DFT results

crystal; system; method; remark; integrated IR absorption intensity per cell, polarised along the surface normal [km/mol]
α-cristobalite SiO2(101) with a single-silanol density of 4.9 nm⁻²; "band of the antisymmetric Si-O stretch of O bonded to Mg and two Si (mixed with the bend of OH bonded to Si; 2 modes per cell) at the reacting site before the step Mg-O-H* + Hf(NMe2)4 → Mg-O-Hf(NMe2)3* + HNMe2 (earlier: MgCp2 binds at O-H and loses Cp as CpH, then H2O replaces the grafted group's Cp with OH, releasing CpH), cell area 1.6 nm²"; DFT (PBEsol); "not checked against measurements; other bonds also changed, which the equation doesn't show"; 26
otherwise hydrogen-terminated Si(110) surface; band of the Si-H stretch of SiH bonded to Ge and two Si (one mode per cell) at the reacting site after the step PH3(g) → PH2* + H* (at two bonded surface atoms (bare Ge and bare Ge)), cell area 1.3 nm²; DFT (PBEsol); "not checked against measurements; the product may have lower forms"; 5.1